DFT results

Li3NO3U (P6_3/mmc) was studied in r²SCAN, where its crystal density equals 5.74 g/cm^3 and its E_coh equals 5.18 eV atom⁻¹. epsilon-vanadyl phosphate (Cc) was studied in r²SCAN, where its crystal density equals 3.29 g/cm^3, its signed distance to the hull of all other phases (positive above) equals -71 meV atom⁻¹ and its E_coh equals 5.61 eV atom⁻¹. Within r²SCAN, Ni3P (P-3c1) is found to have a crystal density of 8.09 g/cm^3, a signed distance to the hull of all other phases (positive above) of 9 meV atom⁻¹, an E_coh of 4.76 eV atom⁻¹ and a N(EF) of 0.42 per eV per atom. In experiments on Ni3P (Fe3P type, I-4), the density is 7.7 g/cm³ (298 K). Within r²SCAN+U, O4SnTi (Pmma) is found to have a crystal density of 5.09 g/cm^3. Within r²SCAN+rVV10, DyGaTe (P-3m1) is found to have a crystal density of 7.04 g/cm^3, a signed distance to the hull of all other phases (positive above) of 194 meV atom⁻¹ and a N(EF) of 0.25 per eV per atom. Within r²SCAN, Fe2RuTe6 (P-31m) is found to have a crystal density of 8.22 g/cm^3, a signed distance to the hull of all other phases (positive above) of 72 meV atom⁻¹ and an E_coh of 3.37 eV atom⁻¹. AsGe2SbSe2 (P3m1) was studied in r²SCAN, where its crystal density equals 5.41 g/cm^3, its signed distance to the hull of all other phases (positive above) equals 70 meV atom⁻¹, its E_coh equals 3.16 eV atom⁻¹ and its N(EF) equals 0.05 per eV per atom. AcPd (Pm-3m) was studied in r²SCAN, where its crystal density equals 10.11 g/cm^3, its E_coh equals 4.53 eV atom⁻¹ and its N(EF) equals 0.713 per eV per atom. Within r²SCAN+rVV10, AuTe2Tm (P-3m1) is found to have a crystal density of 9.52 g/cm^3 and a signed distance to the hull of all other phases (positive above) of 163 meV atom⁻¹. Within r²SCAN, Ga4O8Si (C2/m) is found to have a crystal density of 5.32 g/cm^3, a signed distance to the hull of all other phases (positive above) of 65 meV atom⁻¹ and an E_coh of 5.22 eV atom⁻¹. Within r²SCAN, Na2NbO4Ta (P-6m2) is found to have a crystal density of 7.34 g/cm^3, a signed distance to the hull of all other phases (positive above) of 9 meV atom⁻¹ and an E_coh of 5.94 eV atom⁻¹. TlZn11 (I4_1/amd) was studied in r²SCAN, where its crystal density equals 7.93 g/cm^3, its E_coh equals 1.48 eV atom⁻¹ and its N(EF) equals 0.247 per eV per atom. LiO2Ta (P6_3/mmc) was studied in r²SCAN, where its crystal density equals 9.63 g/cm^3, its signed distance to the hull of all other phases (positive above) equals -28 meV atom⁻¹ and its E_coh equals 6.39 eV atom⁻¹. Within r²SCAN, TcZr8 (R-3) is found to have a crystal density of 6.91 g/cm^3, a signed distance to the hull of all other phases (positive above) of 16 meV atom⁻¹, an E_coh of 5.84 eV atom⁻¹ and a N(EF) of 1.18 per eV per atom. Within r²SCAN+rVV10, Nb2Pb2Te (P4/nmm) is found to have a crystal density of 9.56 g/cm^3, a signed distance to the hull of all other phases (positive above) of 24 meV atom⁻¹, an E_coh of 4.64 eV atom⁻¹ and a N(EF) of 0.54 per eV per atom. Sc4O3N (Pm-3m) was studied in r²SCAN, where its crystal density equals 4.55 g/cm^3, its signed distance to the hull of all other phases (positive above) equals 46 meV atom⁻¹, its E_coh equals 6.62 eV atom⁻¹ and its N(EF) equals 0.33 per eV per atom. AsCu3O6Zn2 (R-3c) was studied in r²SCAN, where its crystal density equals 6.11 g/cm^3, its signed distance to the hull of all other phases (positive above) equals 12 meV atom⁻¹ and its E_coh equals 4.02 eV atom⁻¹. Within r²SCAN+rVV10, Cs2AgAlSb2 (Ibam) is found to have a crystal density of 5.31 g/cm^3, a signed distance to the hull of all other phases (positive above) of 22 meV atom⁻¹ and an E_coh of 2.81 eV atom⁻¹. GeMgMn (Pnma) was studied in r²SCAN, where its crystal density equals 4.25 g/cm^3 and its E_coh equals 3.15 eV atom⁻¹. Ba4IrPt (R-3m) was studied in r²SCAN, where its crystal density equals 5.77 g/cm^3, its signed distance to the hull of all other phases (positive above) equals 55 meV atom⁻¹, its E_coh equals 3.93 eV atom⁻¹ and its N(EF) equals 0.53 per eV per atom. Ta16CuGa7C4 (R3m) was studied in r²SCAN, where its crystal density equals 13.97 g/cm^3, its signed distance to the hull of all other phases (positive above) equals 58 meV atom⁻¹, its E_coh equals 6.92 eV atom⁻¹ and its N(EF) equals 0.22 per eV per atom. Within SCAN, VO2 (vanadium dioxide) (P2_1/c) is found to have a crystal density of 4.20 g/cm^3. In experiments on it, the density is 4.65 g/cm³ (specific gravity). Within r²SCAN, B22P4S3 (R-3m) is found to have a crystal density of 2.61 g/cm^3, a signed distance to the hull of all other phases (positive above) of 46 meV atom⁻¹ and an E_coh of 5.79 eV atom⁻¹. Within r²SCAN, Ag5CrGa5Mn4Te15 (Cm) is found to have a crystal density of 5.51 g/cm^3, a signed distance to the hull of all other phases (positive above) of 47 meV atom⁻¹ and an E_coh of 3.01 eV atom⁻¹.